Calculated properties

* SnLi₂S₃ in C2/c: DFT-r2SCAN S a-axis RMS displacement at 298 K 0.097 Å, rms displacement of S along the b axis at 298 K 0.097 Å, u_rms,∥c(S, 298 K) 0.099 Å
* CuTmSi in P6₃/mmc: DFT-r2SCAN u_rms,∥c(Tm, 298 K) 0.075 Å, rms thermal displacement of Tm atoms normal to the c axis at 298 K 0.079 Å, u_rms,∥c(Cu, 298 K) 0.128 Å, rms thermal displacement of Cu atoms normal to the c axis at 298 K 0.072 Å, u_rms,∥c(Si, 298 K) 0.098 Å, rms thermal displacement of Si atoms normal to the c axis at 298 K 0.068 Å
* layered perovskite Nb₂Ca₂O₇ in P2₁: DFT-r2SCAN O a-axis RMS displacement at 298 K 0.083 Å, rms displacement of O along the b axis at 298 K 0.084 Å, u_rms,∥c(O, 298 K) 0.089 Å
* Fe₂Ba₂O₅ in Imma: r2SCAN+U O a-axis RMS displacement at 298 K 0.095 Å, rms displacement of O along the b axis at 298 K 0.093 Å, u_rms,∥c(O, 298 K) 0.098 Å
* FeBaKO₃ in Cmce: r2SCAN+U K a-axis RMS displacement at 298 K 0.144 Å, rms displacement of K along the b axis at 298 K 0.128 Å, u_rms,∥c(K, 298 K) 0.145 Å, Ba a-axis RMS displacement at 298 K 0.116 Å, rms displacement of Ba along the b axis at 298 K 0.089 Å, u_rms,∥c(Ba, 298 K) 0.087 Å
* Hf₂N₂S in P6₃/mmc: DFT-r2SCAN u_rms,∥c(Hf, 298 K) 0.058 Å, rms thermal displacement of Hf atoms normal to the c axis at 298 K 0.055 Å, u_rms,∥c(N, 298 K) 0.065 Å, rms thermal displacement of N atoms normal to the c axis at 298 K 0.064 Å, u_rms,∥c(S, 298 K) 0.067 Å, rms thermal displacement of S atoms normal to the c axis at 298 K 0.069 Å
* SiP₂O₇ in P2₁/c: DFT-r2SCAN Si a-axis RMS displacement at 298 K 0.051 Å, rms displacement of Si along the b axis at 298 K 0.057 Å, u_rms,∥c(Si, 298 K) 0.055 Å, P a-axis RMS displacement at 298 K 0.049 Å, rms displacement of P along the b axis at 298 K 0.051 Å, u_rms,∥c(P, 298 K) 0.050 Å
* Ag₅LaBa₂S₆ in C2/m: DFT-r2SCAN La a-axis RMS displacement at 298 K 0.094 Å, rms displacement of La along the b axis at 298 K 0.083 Å, u_rms,∥c(La, 298 K) 0.091 Å, S a-axis RMS displacement at 298 K 0.106 Å, rms displacement of S along the b axis at 298 K 0.105 Å, u_rms,∥c(S, 298 K) 0.105 Å
* russellite WBi₂O₆: DFT-r2SCAN O a-axis RMS displacement at 298 K 0.097 Å, rms displacement of O along the b axis at 298 K 0.096 Å, u_rms,∥c(O, 298 K) 0.094 Å
* Sc₂BaS₄ in Cmcm: DFT-r2SCAN S a-axis RMS displacement at 298 K 0.087 Å, rms displacement of S along the b axis at 298 K 0.093 Å, u_rms,∥c(S, 298 K) 0.091 Å
* InPd₂Zr₂Sb in I4̄2d: DFT-r2SCAN u_rms,∥c(Sb, 298 K) 0.072 Å, rms thermal displacement of Sb atoms normal to the c axis at 298 K 0.070 Å
* PtNiSr₃O₆ in R3̄c: r2SCAN+U u_rms,∥c(Sr, 298 K) 0.078 Å, rms thermal displacement of Sr atoms normal to the c axis at 298 K 0.074 Å, u_rms,∥c(Ni, 298 K) 0.072 Å, rms thermal displacement of Ni atoms normal to the c axis at 298 K 0.088 Å, u_rms,∥c(Pt, 298 K) 0.052 Å, rms thermal displacement of Pt atoms normal to the c axis at 298 K 0.055 Å
* C₈H₄K₂O₄ in P2₁/c: r2SCAN+rVV10 C a-axis RMS displacement at 298 K 0.127 Å, rms displacement of C along the b axis at 298 K 0.160 Å, u_rms,∥c(C, 298 K) 0.125 Å, O a-axis RMS displacement at 298 K 0.140 Å, rms displacement of O along the b axis at 298 K 0.185 Å, u_rms,∥c(O, 298 K) 0.141 Å
* AlB2-type ScB₂: DFT-r2SCAN u_rms,∥c(Sc, 298 K) 0.054 Å, rms thermal displacement of Sc atoms normal to the c axis at 298 K 0.051 Å, u_rms,∥c(B, 298 K) 0.065 Å, rms thermal displacement of B atoms normal to the c axis at 298 K 0.058 Å
* MoSeS in P3̄m1: r2SCAN+rVV10 u_rms,∥c(Mo, 298 K) 0.083 Å, rms thermal displacement of Mo atoms normal to the c axis at 298 K 0.061 Å, u_rms,∥c(Se, 298 K) 0.086 Å, rms thermal displacement of Se atoms normal to the c axis at 298 K 0.074 Å, u_rms,∥c(S, 298 K) 0.086 Å, rms thermal displacement of S atoms normal to the c axis at 298 K 0.075 Å
* Na₂TeBr₆ in R3̄: r2SCAN+rVV10 u_rms,∥c(Na, 298 K) 0.250 Å, rms thermal displacement of Na atoms normal to the c axis at 298 K 0.168 Å, u_rms,∥c(Te, 298 K) 0.146 Å, rms thermal displacement of Te atoms normal to the c axis at 298 K 0.139 Å, u_rms,∥c(Br, 298 K) 0.169 Å, rms thermal displacement of Br atoms normal to the c axis at 298 K 0.174 Å
* D024 ZrPd3 in P63/mmc: DFT-r2SCAN u_rms,∥c(Zr, 298 K) 0.070 Å, rms thermal displacement of Zr atoms normal to the c axis at 298 K 0.067 Å, u_rms,∥c(Pd, 298 K) 0.070 Å, rms thermal displacement of Pd atoms normal to the c axis at 298 K 0.068 Å
* Ag₃SbTe₄ in Pmn2₁: r2SCAN+rVV10 Ag a-axis RMS displacement at 298 K 0.220 Å, rms displacement of Ag along the b axis at 298 K 0.222 Å, u_rms,∥c(Ag, 298 K) 0.200 Å, Sb a-axis RMS displacement at 298 K 0.137 Å, rms displacement of Sb along the b axis at 298 K 0.133 Å, u_rms,∥c(Sb, 298 K) 0.126 Å
* U₂FeS₅ in C2/c: DFT-r2SCAN Fe a-axis RMS displacement at 298 K 0.104 Å, rms displacement of Fe along the b axis at 298 K 0.100 Å, u_rms,∥c(Fe, 298 K) 0.108 Å, U a-axis RMS displacement at 298 K 0.083 Å, rms displacement of U along the b axis at 298 K 0.086 Å, u_rms,∥c(U, 298 K) 0.076 Å
* GaDy in Cmcm: DFT-r2SCAN Dy a-axis RMS displacement at 298 K 0.086 Å, rms displacement of Dy along the b axis at 298 K 0.082 Å, u_rms,∥c(Dy, 298 K) 0.089 Å, Ga a-axis RMS displacement at 298 K 0.092 Å, rms displacement of Ga along the b axis at 298 K 0.090 Å, u_rms,∥c(Ga, 298 K) 0.083 Å
* CrAg₆SiO₈ in I4₁/amd: DFT-r2SCAN u_rms,∥c(Ag, 298 K) 0.117 Å, rms thermal displacement of Ag atoms normal to the c axis at 298 K 0.119 Å, u_rms,∥c(Cr, 298 K) 0.092 Å, rms thermal displacement of Cr atoms normal to the c axis at 298 K 0.091 Å, u_rms,∥c(Si, 298 K) 0.088 Å, rms thermal displacement of Si atoms normal to the c axis at 298 K 0.085 Å
* SrAg2TiF8 in P2/m: DFT-r2SCAN Ti a-axis RMS displacement at 298 K 0.111 Å, rms displacement of Ti along the b axis at 298 K 0.091 Å, u_rms,∥c(Ti, 298 K) 0.121 Å, F a-axis RMS displacement at 298 K 0.159 Å, rms displacement of F along the b axis at 298 K 0.139 Å, u_rms,∥c(F, 298 K) 0.152 Å
* β-Li₃BN₂: DFT-r2SCAN N a-axis RMS displacement at 298 K 0.092 Å, rms displacement of N along the b axis at 298 K 0.103 Å, u_rms,∥c(N, 298 K) 0.107 Å
* RbP4N7 in Pnma: DFT-r2SCAN Rb a-axis RMS displacement at 298 K 0.104 Å, rms displacement of Rb along the b axis at 298 K 0.098 Å, u_rms,∥c(Rb, 298 K) 0.102 Å, P a-axis RMS displacement at 298 K 0.055 Å, rms displacement of P along the b axis at 298 K 0.054 Å, u_rms,∥c(P, 298 K) 0.052 Å